First-principles data

crystal  symmetry  system  experiment  theory  remark  result
hexagonal close-packed Zr(10-11) slab  -  d<sub>slab</sub> = 12.1 Å  Zr (α (hcp), P63/mmc): mean surface energy 1.9 J/m²  r2SCAN  doubtful: it includes the strain energy of another functional's geometry  E<sub>surf</sub> 1.7 J/m2
niobium sulfide (NbS<sub>2</sub>)  P6<sub>3</sub>/mmc  neutral nitrogen interstitial defect, Nb-rich environment, 24 atoms per supercell  -  rev-vdW-DF2  doubtful: it includes the strain energy of another functional's geometry  energy of formation 1.5 eV
EuGe2-type CaSi<sub>2</sub>(11-20) slab  -  d<sub>slab</sub> = 5.8 Å  -  PBEsol  -  average distance from each atom to its closest neighbor 2.643 angstrom; height difference between the highest and lowest nuclei in the film 4.263 angstrom; shortest interatomic distance 2.343 angstrom
CuSi2P3  P3m1  Ge substituting for P (next to 4 Si), 1 in 12  -  PBE  -  substitution energy -0.2 eV
Nb1 S2 Se2 W1  P-6m2  -  -  PBE+D3(BJ)  -  density of states within about 0.4 eV of the Fermi energy 0.397 states/eV per atom
Ag<sub>2</sub>GaSn intermetallic  P-6m2  (11-20)-oriented surface, d<sub>slab</sub> = 9.7 Å  -  r2SCAN  doubtful  density of states within about 0.2 eV of the Fermi energy 0.340 states/eV per atom
As1 Ga5 P4(010) slab  Cm  d<sub>slab</sub> = 5.9 Å  -  PBE  -  E<sub>surf</sub> 0.7 J/m2
SnGe2Si3N8  Pm  Al substituting for Si (site 1 of 3), 1 in 6  -  r2SCAN  -  M<sub>tot</sub> per cell 1 μ_B; highest spin magnetic moment among all atomic sites 0.230 μ_B